First-principles data

[DFT-PBEsol] Ag2ZnIn in I-4m2: lowest optical phonon at the zone centre (negative if imaginary) = 84.76 cm⁻¹, resistivity from phonons at 300 K (in the basal plane) = 8.730 μΩ cm, resistivity from phonons at 300 K (along c) = 14.28 μΩ cm, electron-phonon coupling constant λ = 0.414, electrons' mean free path at 300 K = 11.99 nm
[DFT-r2SCAN] Al3AsSb2 in Imm2, at 6 GPa: lowest optical phonon at the zone centre (negative if imaginary) = 62.65 cm⁻¹, mean lattice thermal conductivity at 300 K = 39.36 W/(m K), mean lattice thermal conductivity at 300 K with a single isotope of each element = 40.19 W/(m K)